We ran PBEsol on randomly distributed substitutional Pd on Ta sites in cubic Ta (tantalum) (No. 229) (3.0 defects per 100 lattice sites) and found that its typical distance from Pd to the nearest Pd is 4.72 Å, its typical distance from Pd to the nearest Ta is 2.82 Å and its typical distance from Ta to the nearest Ta is 2.81 Å.